First-principles data

* short-circuited Cu(111)/Pca2_1-HfO2(001)/Cu(111) heterostructure, single-domain film of 8 cation layers, sharp interfaces, fcc Cu electrodes strained to the film lattice, P relative to cubic fluorite: LDA on r2SCAN+rVV10 geometries (remark: the same calculation in r2SCAN+rVV10 missed its lab check; the electrode is strained by up to 5.3%; includes any change in the interface's bonding) ferroelectric modulation of the electron barrier height (polarisation away from minus towards the electrode) -0.54 eV
* MFM capacitor at 0 V (ferroelectric: Pca21 Hf0.5Zr0.5O2 (001), both electrodes: Si-terminated CoSi2 (001)), 12 cation layers thick, ordered alloy, fluorite-type CoSi2 strained to match the film, abrupt interfaces, single domain, polarization referenced to cubic fluorite: r2SCAN+rVV10 (remark: this method missed its lab check; the electrode is strained by up to 5.1%; includes any change in the interface's bonding) ferroelectric modulation of the electron barrier height (polarisation away from minus towards the electrode) -0.01 eV, effective screening length λ_eff -0.001 Å
* MFM capacitor at V = 0 (film: Pca21 Hf0.5Zr0.5O2 (001), both electrodes: TiN (111) with Ti termination), 8 cation planes thick, ordered alloy, rock-salt TiN strained to fit the film, abrupt single-domain model, polarization counted from cubic fluorite, with 1/2 O added for each outermost cation at its top interface, at the top electrode: LDA on r2SCAN+rVV10 geometries (remark: the same calculation in r2SCAN+rVV10 missed its lab check; electrons in the film probably pin an interface's barrier; includes any change in the interface's bonding) ferroelectric modulation of the electron barrier height (polarisation away from minus towards the electrode) 0.23 eV
* a shorted capacitor of wurtzite Al0.67Sc0.33N (0001) on Pt(111) and under W(110), 8 cation planes thick, ordered alloy with zigzag chains of the rarer cation, fcc Pt and bcc W strained to fit the film, abrupt single-domain model, at the bottom electrode: TASK on r2SCAN+rVV10 geometries (remark: the same calculation in r2SCAN+rVV10 missed its lab check; an electrode reconstructed; includes any change in the interface's bonding) ferroelectric modulation of the electron barrier height (polarisation away from minus towards the electrode) -0.43 eV